CdPb3S4 in I4/mmm | MS0 | density of states within about 0.4 eV of the Fermi level 0.032 states/eV per atom
As4PbS8 in F-43m, at 4.5 GPa | r2SCAN meta-GGA | density of states within about 0.4 eV of the Fermi level 0.229 states/eV per atom
chromium diarsenide in Pnnm, ↑↓↑↓ spin order | vdW-DF-cx | density of states within about 0.4 eV of the Fermi level 0.570 states/eV per atom | largest spin moment on one atom 1.828 μB | energy relative to the parallel start 82.05 meV per Cr atom
Pb9SnSi2 in P-4m2 | HSE06 hybrid DFT | density of states within about 0.4 eV of the Fermi level 0.185 states/eV per atom